DFT results

Calculations on DyVO4 [I4_1/a, #88] with r²SCAN yield a phonon contribution to the Helmholtz free energy (T = 50 K) of 72 meV/atom, a phonon contribution to the Helmholtz free energy (T = 100 K) of 70 meV/atom, a phonon contribution to the Helmholtz free energy (T = 200 K) of 61 meV/atom, a phonon contribution to the Helmholtz free energy (T = 298 K) of 45 meV/atom, a phonon contribution to the Helmholtz free energy (T = 600 K) of -39 meV/atom and a phonon contribution to the Helmholtz free energy (T = 1000 K) of -205 meV/atom.
Calculations on monticellite (CaMgSiO4) (at 600 K) with r²SCAN yield an a-axis κ_ph within one 100 nm crystallite of 2.3 W/m-K, a phonon thermal conductivity in the b direction inside one 100 nm grain of 3.4 W/m-K and a grain-interior phonon thermal conductivity parallel to c at 100 nm grain size of 3.5 W/m-K.
With r²SCAN, we obtain for Sr4LaO(BO3)3 [Cm] (remark: signs depend on the cell's orientation) a piezoelectric charge constant (d31) of 1.6 pC/N, a piezoelectric charge constant (d32) of 3.7 pC/N, a piezoelectric charge constant (d33) of -3.4 pC/N and a piezoelectric charge constant (d35) of -3.5 pC/N.
With r²SCAN, we obtain for Ho2O2S [P-3m1, #164] (at 300 K) a cutoff frequency for 50% of the phonon heat transport in 100 nm grains of 93 cm^-1 and a cutoff frequency for 90% of the phonon heat transport in 100 nm grains of 185 cm^-1.
With r²SCAN, we obtain for Ag2MgSiS4 [I-4] (remark: signs depend on the cell's orientation) a piezoelectric charge constant (d14) of 20.2 pC/N, a piezoelectric charge constant (d15) of -4.1 pC/N, a piezoelectric charge constant (d31) of -2.9 pC/N and a piezoelectric charge constant (d36) of 7.6 pC/N.
Calculations on CuMg(SeO3)2 [C2/m, #12] (at 600 K) with r²SCAN yield a wavenumber below which vibrational modes carry 50% of the heat current of 63 cm^-1 and a wavenumber below which vibrational modes carry 90% of the heat current of 225 cm^-1.
With HSE, we obtain for half-Heusler YPdBi an ion-clamped dielectric constant of 20.0, an optical index n of 4.47, a n_max − n_min of 0.000, a below-gap reflectance of 0.403 and an α_el of 15.4 Å³ per formula unit.
With HSE06+SOC, we obtain for free carriers (electrons) in β-Ge3N4 a Seebeck coefficient S at T = 300 K and doping concentration 1e+18 cm⁻³ of -326 μV K⁻¹, a Seebeck coefficient S at T = 300 K and doping concentration 1e+19 cm⁻³ of -146 μV K⁻¹ and a Seebeck coefficient S at T = 300 K and doping concentration 1e+20 cm⁻³ of -39 μV K⁻¹.
With r²SCAN+rVV10, we obtain for ZnBeTe2 [P-4m2, #115] (at 600 K) a lattice thermal conductivity of 9.4 W/m-K, an isotope-pure lattice thermal conductivity (LTC) of 9.7 W/m-K, a κ_L at 100 nm grain size of 5.4 W/m-K, a thermal diffusivity α (lattice only) of 5.8 mm²/s, a heat capacity at constant volume (C_v) of 1.60 MJ/(m³ K) and a heat-capacity-weighted anharmonic linewidth (% of frequency) of 1.5.
Calculations on GaAlS3 [Cc, #9] with r²SCAN yield a phonon contribution to the Helmholtz free energy (T = 50 K) of 47 meV/atom, a phonon contribution to the Helmholtz free energy (T = 100 K) of 45 meV/atom, a phonon contribution to the Helmholtz free energy (T = 200 K) of 31 meV/atom, a phonon contribution to the Helmholtz free energy (T = 298 K) of 9 meV/atom, a phonon contribution to the Helmholtz free energy (T = 600 K) of -100 meV/atom and a phonon contribution to the Helmholtz free energy (T = 1000 K) of -302 meV/atom.
Calculations on Ba3AlS4Cl [Pnma, #62] with r²SCAN and r²SCAN+rVV10 yield a static ε_r of 12.1.
With r²SCAN and HSE06, we obtain for NaTl3Cu4Te2O12 [C2/m, #12] an ion-clamped dielectric constant of 4.54, an optical index n of 2.13, a n_max − n_min of 0.180, a below-gap reflectance of 0.131, an α_el of 39.9 Å³ per formula unit and a maximum polar-mode LO frequency ω_LO of 712 cm^-1.
With r²SCAN, we obtain for YIn(PO4)2 [I-4m2, #119] (at 600 K) an a-axis κ_ph within one 100 nm crystallite of 2.8 W/m-K, a phonon thermal conductivity in the b direction inside one 100 nm grain of 2.8 W/m-K and a grain-interior phonon thermal conductivity parallel to c at 100 nm grain size of 3.7 W/m-K.
Calculations on positive charge carriers (holes) in AgGaSnTe4 [I-4, #82] with HSE06+SOC yield a maximum PF/τ at 300 K with a Seebeck coefficient of at least 100 μV/K in magnitude of 2.4 ×10¹⁰ W/(m K² s) and a maximum PF/τ at 600 K with a Seebeck coefficient of at least 100 μV/K in magnitude of 19 ×10¹⁰ W/(m K² s).
Calculations on Gd5Y3O12 [I212121] with r²SCAN yield a shortest Y–O bond length of 2.26 Å and a shortest Gd–O bond length of 2.28 Å.
With HSE06+SOC, we obtain for holes in InBF4 [Pmn21] a Seebeck coefficient S at T = 600 K and doping concentration 1e+18 cm⁻³ of 819 μV K⁻¹, a Seebeck coefficient S at T = 600 K and doping concentration 1e+19 cm⁻³ of 620 μV K⁻¹, a Seebeck coefficient S at T = 600 K and doping concentration 1e+20 cm⁻³ of 422 μV K⁻¹ and a Seebeck coefficient S at T = 600 K and doping concentration 1e+21 cm⁻³ of 224 μV K⁻¹.
Calculations on β-CuB4O7 with r²SCAN yield a phonon contribution to the Helmholtz free energy (T = 50 K) of 123 meV/atom, a phonon contribution to the Helmholtz free energy (T = 100 K) of 122 meV/atom, a phonon contribution to the Helmholtz free energy (T = 200 K) of 120 meV/atom, a phonon contribution to the Helmholtz free energy (T = 298 K) of 113 meV/atom, a phonon contribution to the Helmholtz free energy (T = 600 K) of 68 meV/atom and a phonon contribution to the Helmholtz free energy (T = 1000 K) of -39 meV/atom.
With r²SCAN, we obtain for LuYO2(O2) [Cm, #8] a C11 of 254 GPa, a C12 of 151 GPa, a C13 of 112 GPa, a C22 of 241 GPa, a C23 of 123 GPa and a C33 of 230 GPa.
Calculations on Co2Ni [P-3m1] with GGA-PBEsol yield a plasma frequency of the majority-spin carriers of 5.3 eV, a majority-spin DOS at E_F of 0.16 per eV per atom, a majority-spin electron–phonon coupling constant λ of 0.061, an electron–phonon transport coupling constant λ_tr for majority-spin carriers of 0.058, a minority-spin plasma energy of 3.8 eV and a minority-spin DOS at E_F of 0.69 per eV per atom.
Calculations on SnS [Cmcm, #63] with r²SCAN+SOC (remark: The undoped crystal's own electrons and holes change the coefficient by 10 μV/K or more up to 10¹⁹ per cm³ at 900 K, and the second set's often at heavier doping and lower temperature too. Those values hang on the gap, and on giving electrons and holes the same relaxation time. r2SCAN usually makes a gap too narrow. HSE06 gives these bands a gap of 1.31 eV) yield an undoped thermopower at 600 K with ∇T along a of -725 μV K⁻¹, an undoped thermopower at 900 K with ∇T along a of -506 μV K⁻¹, a b-axis Seebeck coefficient α_b (undoped, T = 600 K) of -302 μV K⁻¹, a b-axis Seebeck coefficient α_b (undoped, T = 900 K) of -198 μV K⁻¹, a S_c (undoped, 600 K) of -103 μV K⁻¹ and a S_c (undoped, 900 K) of -61 μV K⁻¹.
Calculations on double perovskite Sr2ErRuO6 (at 600 K) with r²SCAN yield a lattice thermal conductivity of 1.9 W/m-K, an isotope-pure lattice thermal conductivity (LTC) of 1.9 W/m-K, a κ_L at 100 nm grain size of 1.6 W/m-K, a thermal diffusivity α (lattice only) of 0.64 mm²/s, a heat capacity at constant volume (C_v) of 2.89 MJ/(m³ K) and a heat-capacity-weighted anharmonic linewidth (% of frequency) of 6.1.
Calculations on Ca2Sb [I4/mmm] (at 600 K) with r²SCAN+rVV10 yield a κ_lat (a axis) of 2.0 W/m-K, a lattice thermal conductivity along [010] of 2.0 W/m-K and a κ_lat (c axis) of 1.5 W/m-K.
Calculations on MgInAlF6 [P312] (at 300 K) with r²SCAN yield an a-axis κ_ph within one 100 nm crystallite of 1.8 W/m-K, a phonon thermal conductivity in the b direction inside one 100 nm grain of 1.8 W/m-K and a grain-interior phonon thermal conductivity parallel to c at 100 nm grain size of 0.42 W/m-K.
With r²SCAN, we obtain for α-Tb2S3 (at 600 K) a κ_lat (a axis) of 1.5 W/m-K, a lattice thermal conductivity along [010] of 2.2 W/m-K and a κ_lat (c axis) of 1.5 W/m-K.